{"formula": "AgCu2Ni", "sg": "P-3m1", "xc": "SCAN", "remark": "doubtful", "largest on-site spin moment [μB]": 0.400}
{"formula": "AuAg3In", "sg": "R3m", "case": "+1.5% biaxial strain in the (0001) plane", "xc": "DFT (r2SCAN)", "lattice strain perpendicular to the (0001) planes [%]": -1.634}
{"formula": "K3NaO6Te2", "sg": "P-3", "case": "(0001) in-plane biaxial strain of -3.6%", "xc": "hybrid DFT (HSE06)", "computed band gap [eV]": 4.73}
{"formula": "ordered Mg0.5Zn0.5O", "sg": "P4/mmm", "xc": "DFT (PBE)", "computed band gap [eV]": 1.49, "measured": "Mg0.5Zn0.5O (alloy): band gap 4.5 eV (film, metastable solid solution)"}
{"formula": "NbSc2Se6Ta", "sg": "R3", "xc": "PET-OMAD-S (machine-learned potential)", "volume [Å³/atom]": 21.6}
{"formula": "BiCr2O6P", "sg": "R3", "xc": "rVV10+U", "remark": "not the ground state", "effective mass of electrons [mₑ]": 2.12}
{"formula": "Ag2CoCu", "sg": "P2/m", "case": "(010) in-plane biaxial strain of +1.6%", "xc": "MACE-MPA-0 (machine-learned potential)", "energy difference ΔE with respect to the unstrained lattice [meV per atom]": 4.549, "⟨σ∥⟩ (tension positive) [GPa]": 2.979}
{"formula": "GdCoSn4", "sg": "Pmma", "xc": "PBE+U", "E_form [eV atom⁻¹]": -0.15}
{"formula": "LaNaO6Ru2", "sg": "P4/mmm", "xc": "MACE-MPA-0 (machine-learned potential)", "lowest Γ-point phonon frequency excluding acoustic modes (imaginary reported as negative) [cm-1]": 10.13}
{"formula": "Hf2ZrO6", "sg": "Immm", "xc": "DFT (r2SCAN)", "computed Eg^dir [eV]": 4.061}
{"formula": "BaMgBiCl", "sg": "P4/nmm", "case": "at 1 GPa", "xc": "DFT (PBEsol)", "length of lattice vector a [Å]": 5.569, "c lattice constant [Å]": 8.809, "calculated density [g/cm³]": 4.936, "mean distance to the closest neighbouring atom [Å]": 2.706, "shortest Ba–neighbor distance in the first coordination shell [Å]": 3.030, "maximum distance from Ba to its first-shell neighbors [Å]": 3.611}
{"formula": "GaO6Y3", "sg": "Cmc21", "case": "+0.5% uniaxial deformation along [001]", "xc": "MACE-MPA-0+D3(BJ) (machine-learned potential)", "energy difference ΔE with respect to the unstrained lattice [meV per atom]": 0.252, "applied uniaxial stress (σ > 0 for tension) [GPa]": 1.201}
{"formula": "AsO6PbSb", "sg": "P312", "xc": "DFT (PBE)", "length of lattice vector a [Å]": 5.180, "c lattice constant [Å]": 5.504, "calculated density [g/cm³]": 6.490, "mean distance to the closest neighbouring atom [Å]": 1.977}
{"formula": "FeRu", "sg": "Pm-3m", "xc": "AM05", "volume [Å³/atom]": 12.3}
{"formula": "C2SiZr", "sg": "P63mc", "xc": "DFT (PBEsol)", "volume [Å³/atom]": 13.2}
{"formula": "MoS2", "case": "two-dimensional (2D) nanosheet, uniaxial strain εyy = -0.8%, y in-plane and ⊥ shortest lattice vector", "xc": "DFT-LDA", "ionisation energy [eV]": 6.02}
{"formula": "theta-NTa", "sg": "P-6m2", "xc": "SCAN", "remark": "doubtful: it includes the strain energy of another functional's geometry", "energy difference ΔE with respect to the wurtzite phase [meV per atom]": -423.5}
{"formula": "Na6SiWO8", "sg": "P2", "case": "+1% biaxial strain in the (100) plane", "xc": "DFT (PBEsol)", "remark": "doubtful", "hole effective mass (harmonic mean over directions) [mₑ]": 2.953}
{"formula": "As2Ga4PSb", "sg": "Cm", "xc": "PET-MAD-S 1.6+D3(BJ) (machine-learned potential)", "Voigt–Reuss–Hill shear modulus [GPa]": 39.95, "E_Hill [GPa]": 99.37, "ν_VRH": 0.244, "Vickers hardness HV from an empirical formula [GPa]": 6.032, "speed of sound (longitudinal, polycrystalline) [km s⁻¹]": 4.759, "polycrystalline transverse sound velocity [km s⁻¹]": 2.770}
{"formula": "AlAs2B3N2", "sg": "P3m1", "case": "under an applied pressure of 1 GPa", "xc": "PET-OMat-S (machine-learned potential)", "volume [Å³/atom]": 11.4}
{"formula": "ordered Ga0.5Al0.5N", "sg": "P3m1", "xc": "GW (G0W0 from PBE)", "computed Eg^dir [eV]": 4.530}
{"formula": "CoFe2Ni2Pt3", "sg": "Pmm2", "case": "(001) in-plane biaxial strain of +0.5%", "xc": "DFT (PBEsol)", "remark": "doubtful", "magnetization M [μB per atom]": 1.26}
{"formula": "CoMnP", "sg": "Pnma", "case": "(001) in-plane biaxial strain of -1.5%", "xc": "DFT (PBE)", "remark": "doubtful", "energy difference ΔE with respect to the unstrained lattice [meV per atom]": 5.909}
{"formula": "CdSSeZn", "sg": "P3m1", "case": "-1.6% uniaxial deformation along [0001]", "xc": "PET-OMat-S (machine-learned potential)", "remark": "without LO-TO splitting", "top zone-centre optical mode [cm-1]": 268}